Bi$_{3}$S$_{4}$Cl (C2/m) by r2SCAN+rVV10 shifted to the HSE06 gap → computed E$_{onset}$ − E$_{g}$ 0.55 eV, direct absorption onset at α = 10 μm⁻¹ 2.09 eV, absorption coefficient at 589 nm from direct transitions 11 per μm, theoretical maximum power conversion efficiency of a 0.5 μm thick solar cell from direct absorption 19.8 %
CeTiV$_{2}$O$_{6}$ (P1) by r2SCAN+U shifted to the HSE06 gap → computed E$_{onset}$ − E$_{g}$ 0.03 eV, direct absorption onset at α = 10 μm⁻¹ 2.53 eV, absorption coefficient at 589 nm from direct transitions 4.3 per μm, theoretical maximum power conversion efficiency of a 0.5 μm thick solar cell from direct absorption 14.6 %
KEuPSe4 (P21/m) by r2SCAN+rVV10 shifted to the HSE06 gap → computed E$_{onset}$ − E$_{g}$ 0.07 eV, direct absorption onset at α = 10 μm⁻¹ 1.71 eV, absorption coefficient at 589 nm from direct transitions 13 per μm, theoretical maximum power conversion efficiency of a 0.5 μm thick solar cell from direct absorption 26.4 %
Sr2CuRhO5 (Cmc21) by r2SCAN shifted to the HSE06 gap → computed E$_{onset}$ − E$_{g}$ 0.12 eV, direct absorption onset at α = 10 μm⁻¹ 1.49 eV, absorption coefficient at 589 nm from direct transitions 34 per μm, theoretical maximum power conversion efficiency of a 0.5 μm thick solar cell from direct absorption 29.1 %